DFT results

At the LAK on r²SCAN geometries level, an In atom (bonded to 6 O; to 5 O without the defect; 2.91 Å from the defect) at interstitial H (charge -1; as a hydroxyl; nearest metals Zn at 2.1 Å, Ga at 2.4 Å, In at 2.5 Å, Zn at 2.6 Å and Zn at 2.7 Å) in amorphous InGaZnO4 (remark: such values missed their lab check, which had only other elements; a learned potential made the glass; metals trap two of the electrons, and in HSE06 such forms are almost never as stable as charge +1; includes a lasting rearrangement of the glass) shows a C_Q(¹¹⁵In) of 192 MHz. At the CCSD(T)//ωB97X-D3(BJ) level, the gas-phase dissociative ionization e⁻ + RhI3 → RhI2 + I⁺ + 2 e⁻ (remark: not checked against measurements; some of this molecule's thresholds have a large triples correction; includes a large, rough spin-orbit shift; a ground state's spin is unsure) shows a 0 K thermochemical threshold energy of 12.00 eV. According to harmonic transition-state theory on RPBE//rev-vdW-DF2, SiCl<sub>2</sub>N(CH<sub>3</sub>)<sub>2</sub>(a) → SiClN(CH<sub>3</sub>)<sub>2</sub>(a) + Cl(a) on the Si-terminated (112) face of the tetragonal polymorph of MoSi<sub>2</sub> has a log10 of the forward rate constant in s⁻¹ at 200 °C of 11.0, a log10 of the forward rate constant in s⁻¹ at 300 °C of 11.3, a log10 of the forward rate constant in s⁻¹ at 400 °C of 11.5 and a log10 of the backward rate constant in site⁻¹ s⁻¹ at 300 °C and unit coverages of 8.1. At the optB88-vdW//rev-vdW-DF2 level, Rh(C<sub>2</sub>H<sub>4</sub>)_ads → Rh_ads + C<sub>2</sub>H<sub>4</sub>_ads on rhodium (111) (remark: the same calculation in rev-vdW-DF2 missed its lab check) shows an E<sub>TS</sub> − E<sub>IS</sub>, with the adsorbed reactant as initial state of 0.52 eV. According to rev-vdW-DF2, the reaction MoO2(acac)2(g) + 1/3 HCOOH(g) → Mo(s) + 11/3 CH3CHO(g) + 3 CO(g) (acac: acetylacetonate) (remark: this method missed its lab check, putting depositions too far uphill) has an electronic energy of reaction of 6.67 eV, a ΔG<sub>rxn</sub> (200 °C, each gas at 1 bar) of 1.94 eV, a ΔG<sub>rxn</sub> (300 °C, each gas at 1 bar) of 1.05 eV and a ΔG<sub>rxn</sub> (400 °C, each gas at 1 bar) of 0.18 eV. According to B3LYP-D4/C-PCM with no outer waters, aqueous [WO2Cl(OH)3]²⁻ (distorted octahedral, singlet) has a maximum harmonic vibrational wavenumber of 3800 cm⁻¹. At the ωB97X-D3(BJ) level, the abstraction SiHCl<sub>3</sub>(g) + OH(g) → SiCl<sub>3</sub>(g) + H<sub>2</sub>O(g) shows a molar reaction entropy Δ<sub>r</sub>S at T = 298 K and p = 1 bar of 10.8 J/(mol K) and a zero-point energy correction to the reaction enthalpy of 9.2 kJ/mol. According to RPBE//r²SCAN+rVV10, the etch step (*N)SiF3 + HF(g) + NH3(g) → *NH + NH3(g) + SiF4(g) (HF breaking the last Si-N back bond, with NH3 as the proton's relay; once the site has reacted with 2 HF) on amorphous Si<sub>3</sub>N<sub>4</sub> surface bearing 4.3 fluorine atoms and 4.3 NH groups per square nanometer (at the silicon atom originally bound to fluorine at 1.57, 1.58 and 1.58 Å and to nitrogen at 1.67 Å, with the 1.67 Å bond being cleaved, 1.16 nm² slab model) (remark: not checked against measurements; one patch of a glass that a learned potential made; one site of one small amorphous model; the surface is metastable, as it has a lower form) has an E(slab with both reactants co-adsorbed) − E(slab) − ΣE(isolated molecules) of -0.60 eV.